Computed values

GdTlSe2 in R-3m, #166, Hg_Tl, substituted fraction x = 1/7; DFT-PBEsol; unit cell dimension a: 4.142 Å; lattice constant c: 22.65 Å; average distance from the impurity site to the 6 nearest atoms: 3.217 Å; relative variation of the volume per atom: -0.893 %